Calculated properties

With RPBE, we obtain for BiBa4Se3(100) surface (Pm-3m) a DFT-RPBE adsorption energy E_ads of H of -0.30 eV, an energy of adsorption of OH (GGA-RPBE) of -0.26 eV and a ΔE_H* − ΔE_OH* from RPBE of -0.04 eV.
Calculations on HgZn15Ga2Al2S16Cl12 (P-4) with HSE06 yield a computed SOC-corrected band gap of 2.70 eV.
With r2SCAN, we obtain for InY16Si11 (P-4) a calculated density of 4.44 g/cc, an E_compound − E_competing phases of 30 meV per atom, a cohesive energy of 5.06 eV atom⁻¹ and a density of states at the Fermi energy of 0.29 per eV per atom.
With r2SCAN+rVV10, we obtain for KBa4Sr3Bi3Te3 (R3) a magnetization M of 0.0 μB per atom.
With r2SCAN, we obtain for Zr6ZnN3 (P2_1/m) a calculated density of 6.80 g/cc, an E_compound − E_competing phases of 75 meV per atom, a cohesive energy of 6.23 eV atom⁻¹ and a density of states at the Fermi energy of 0.44 per eV per atom.
Calculations on FeTaSi2 (Pbam) with r2SCAN yield a B_0 of 198 GPa.
With r2SCAN, we obtain for Li3SbTe3 (Pna21) a formation energy per atom of -0.8 eV atom⁻¹.
Calculations on Sr2Ba2NaSiS4 (I-4) with HSE06 yield a computed band gap of 2.1 eV.
Calculations on Ga3In8Ni9Rb2 (R-3m) with r2SCAN+rVV10 yield a formation energy per atom of -0.2 eV atom⁻¹.
Calculations on HgAs2O6(10-12) surface (P-31m) with r2SCAN+rVV10 yield a surface energy γ of 0.8 J m⁻².
Calculations on Rh3TlO6(001) surface (Cmcm) (slab: large) with RPBE (remark: relaxed again to a volume 10% larger than its try's) yield a DFT-RPBE adsorption energy E_ads of O of 3.20 eV.
Calculations on GeV2O7 (P-42_1m) with HSE06 yield a computed band gap of 4.8 eV.
Calculations on Ge3As2Te6 (Cm) with HSE06 yield a computed E_g^dir of 0.59 eV.
Calculations on the (11-20) surface of La7BiO12 (P3m1) with r2SCAN+rVV10 (remark: a learned potential puts a cut that couldn't be used 0.33 J/m² lower) yield an electron affinity (semilocal DFT) of 0.51 eV and a depth of the valence band maximum below the vacuum level in semilocal DFT of 4.04 eV.
Calculations on hexagonal NbB2(11-22) surface with r2SCAN yield a WF of 4.3 eV. Experimentally, NbB2 (P6/mmm) has a work function of 3.65 eV (probably effective work function, thermionic emission).
Calculations on beryllium at the aluminum position in Al3SbBr6 (P6_3) with the study of a defect (r2SCAN+rVV10, against HSE06's band edges, with one trapped carrier's self-interaction removed) yield a formation energy of the defect with the Fermi level at mid-gap, under growth conditions that favour it of 0.99 eV.